Computed values

Compound	Symmetry	Case	Functional	Average DOS within approximately ±0.2 eV of the Fermi level [states/eV per atom]
AuCuIn2Bi4	P3m1	+1% biaxial strain in the (0001) plane	LDA	0.509